Calculated properties

crystal; space group; case; theory; remark; result
MnLaSi2; Cmcm, #63; -3% biaxial (100) strain at constant perpendicular cell length; PET-OMat-S (machine-learned potential); -; "strain energy 26.69 meV per atom; mean in-plane stress (negative in compression) -8.194 GPa"
tetragonal SnSrO3; -; uniaxially strained by +1.5% along [001]; PET-OMat-S (machine-learned potential); -; "strain energy 1.989 meV per atom; σ (uniaxial, tension positive) 3.045 GPa"
In3NPAs; Cm, #8; uniaxially strained by +1.6% along [001]; PET-OMAD-S (machine-learned potential); -; "strain energy 0.909 meV per atom; σ (uniaxial, tension positive) 0.813 GPa"
Ti3SnO8; C2/m; +2.4% biaxial strain in the (001) plane, other dimensions held; LDA; doubtful; strain energy 18.89 meV per atom
Al3In3AsSb5; Pmm2, #25; +2% (001) biaxial strain; MACE-MPA-0+D3(BJ) (machine-learned potential); -; "strain energy 4.098 meV per atom; mean in-plane stress (negative in compression) 1.059 GPa"
half-Heusler TiNiSn; F-43m; +1.5% biaxial strain in the (001) plane; PBE; -; "strain energy 5.437 meV per atom; mean in-plane stress (negative in compression) 3.434 GPa"
ZrSi2O6; C222, #21; -4.5% (100) biaxial strain; PBEsol; -; "strain energy 30.00 meV per atom; mean in-plane stress (negative in compression) -5.872 GPa"
Sn2PbBaO6; Amm2, #38; +1% biaxial (001) strain at constant perpendicular cell length; r2SCAN; -; "strain energy 3.171 meV per atom; mean in-plane stress (negative in compression) 3.554 GPa"
Hg4ZnSe5; R3m; +2% uniaxial strain along [0001], other dimensions held; PBE; -; "strain energy 2.979 meV per atom; σ (uniaxial, tension positive) 1.512 GPa"
cubic Cr2NiO4; -; +4.5% biaxial (001) strain at constant perpendicular cell length; rigid-ion Morse (force field); -; "strain energy 50.02 meV per atom; mean in-plane stress (negative in compression) 15.28 GPa"
ordered InP0.2As0.4Sb0.4; R3m, #160; +2% (0001) biaxial strain; LDA; -; "strain energy 7.733 meV per atom; mean in-plane stress (negative in compression) 2.020 GPa"
BiCuOTe; P4/nmm, #129; -1% (001) biaxial strain; PBE; -; "strain energy 1.626 meV per atom; mean in-plane stress (negative in compression) -1.210 GPa"
ordered Hg0.625Zn0.375S0.875Se0.125; P3m1, #156; -0.5% (11-20) biaxial strain; PET-MAD-S 1.6 (machine-learned potential); -; "strain energy 0.310 meV per atom; mean in-plane stress (negative in compression) -0.427 GPa"
Sc2CS; P3m1, #156; -2.25% biaxial (0001) strain at constant perpendicular cell length; PET-OMat-S (machine-learned potential); -; "strain energy 10.96 meV per atom; mean in-plane stress (negative in compression) -4.070 GPa"
ordered Ga0.25Al0.75N; P-43m, #215; +2% biaxial (001) strain at constant perpendicular cell length; WC; -; "strain energy 10.89 meV per atom; mean in-plane stress (negative in compression) 8.077 GPa"
In4AsN3; P-43m, #215; [111] axis strained by +2.25%, remaining dimensions unchanged; PET-MAD-S 1.6 (machine-learned potential); -; "strain energy 5.179 meV per atom; σ (uniaxial, tension positive) 3.975 GPa"
Ca2H3PO6; P-62m, #189; [0001] axis strained by +3.6%, remaining dimensions unchanged; r2SCAN; -; "strain energy 4.709 meV per atom; σ (uniaxial, tension positive) 3.901 GPa"
GeBi4Te7; P-3m1, #164; -1.5% (0001) biaxial strain; GFN1-xTB (tight binding); -; "strain energy 2.049 meV per atom; mean in-plane stress (negative in compression) -0.775 GPa"
FeNi3; R-3m, #166; +1% (0001) biaxial strain; EAM (force field); -; "strain energy 2.392 meV per atom; mean in-plane stress (negative in compression) 3.365 GPa"
ordered ZnS0.5Se0.5; Pmn21, #31; -0.8% (010) biaxial strain; PET-OMAD-S (machine-learned potential); -; "strain energy 1.042 meV per atom; mean in-plane stress (negative in compression) -1.012 GPa"
NiCaSi2O6 clinopyroxene; -; uniaxially strained by -2% along [001]; MACE-MPA-0 (machine-learned potential); -; "strain energy 2.333 meV per atom; σ (uniaxial, tension positive) -3.263 GPa"
Pb4S3Se; Cmmm; -3% biaxial strain in the (001) plane; PET-OMat-S (machine-learned potential); -; "strain energy 14.60 meV per atom; mean in-plane stress (negative in compression) -2.932 GPa"
AlIn5PSb5; Cm, #8; [100] axis strained by +2%, remaining dimensions unchanged; MACE-MPA-0 (machine-learned potential); -; "strain energy 2.533 meV per atom; σ (uniaxial, tension positive) 1.213 GPa"
ordered In0.25Ga0.75Se0.75S0.25; P3m1, #156; +2% biaxial (0001) strain at constant perpendicular cell length; vdW-DF-cx; -; "strain energy 6.381 meV per atom; mean in-plane stress (negative in compression) 1.950 GPa"